formula; space group; method; small-sphere absorption in water over the 400–700 nm range [μm²/μm³]; small-sphere absorption in water over the 700–1350 nm range [μm²/μm³]
orthorhombic VMo2Rh3; Cmmm, no. 65; r2SCAN; 7.2; 3.1
TaRuPt2; P4/mmm; r2SCAN; 7.4; 3.1